Compound  Space group  System  Functional  Remark  Result  experiment
monoclinic Nb2YLaO8  C2  neutral O vacancy (V_O) (site 1 of 4), 24-atom cell, chemical potentials of the pure elements  SevenNet-0 (machine-learned potential)  -  E_form 6.04 eV  -
W2S3Se  Pmc21  sheet, 2 layers  rev-vdW-DF2  doubtful  IP 5.73 eV  -
rhombohedral Sb2SeTe2  R3m  two-dimensional structure, 2 monolayers  PBE+D3(BJ)  doubtful  CBM depth below vacuum 4.88 eV  -
(10-10) hexagonal indium(III) nitride surface  -  12.4-Å-thick slab  PW91  -  CBM depth below vacuum 4.93 eV  InN (P63mc): electron affinity = 5.8 eV